First-principles data

| crystal | case | method | remark | average length of the bonds undergoing the stretching vibration [Å] | Cartesian IFC between the bonded atoms in the bond direction [eV/Å²] | band composition (share of the assigned motion) [%] |
|---|---|---|---|---|---|---|
| α-cristobalite SiO₂(101) surface with 4.9 single silanol groups per nm² | band of the Hf-N stretch of N bonded to two C and Hf (mixed with the rock of CH3 bonded to N; symmetric N-C stretch of CH3 bonded to N; one mode per cell) at the reacting site after the step O-Hf(C5H5)(NMe2)2* → O-HfH(C5H5)(NMe2)* + MeN=CH2 (earlier: HfCp(NMe2)3 binds at O-H and loses NMe2 as HNMe2), 1.6 nm² cell | r2SCAN+rVV10 | the product may have lower forms | 2.002 | 20.3 | 46 |